PBEsol+DMFT run on FePt₃Cu₄ (space group P1̄, no. 2) finished: largest lasting magnetic moment of any d shell in the paramagnetic regime = 2.652 μB, largest equal-time local magnetic moment of any d shell = 2.820 μB